According to DFT-r2SCAN, the (010) facet of orthorhombic La₃As₂S (No. 71) (9.0 Å thick) has a vacuum work function of 2.8 eV.

According to PBEsol+DMFT, orthorhombic RuBi₂ (No. 58) has a maximum dynamically screened moment of a d shell in the paramagnetic state of 0.094 Bohr magnetons, a largest instantaneous d-shell magnetic moment of 1.438 Bohr magnetons and a quasiparticle mass renormalisation of 1.145.

At the DFT-r2SCAN level, CoTeMoO6 (P21212) (remark: not the ground state; doubtful) shows an effective mass of electrons of 1.87 m0.

According to DFT-r2SCAN, orthorhombic Ni₃PtTiSi₃ (No. 35) has a mean Pt–neighbor distance (12 nearest neighbors) of 2.608 angstrom.